CuNiS2 (P-6m2) was studied in DFT-LDA (remark: doubtful: it includes the strain energy of another functional's geometry), where its formation energy equals -0.26 eV/atom.

C16 NiZr2 (No. 140) ((100) plane strained biaxially by -1.5%) was studied in DFT (r2SCAN), where its lattice constant c equals 5.166 Å, its density equals 7.370 g/cm³, its mean distance to the nearest neighbour equals 2.675 Å, its shortest distance from Ni to its first shell of neighbours equals 2.583 Å, its longest distance from Ni to its first shell of neighbours equals 2.778 Å and its strain normal to the (100) plane equals 2.060 %. Experiment gives unstrained NiZr2 (I4/mcm) a density of 7.234 g/cm³ (single crystal, 293 K). Experiment gives unstrained NiZr2 (tetragonal, I4/mcm) a = 6.425, c = 5.299 Å (X-ray diffraction).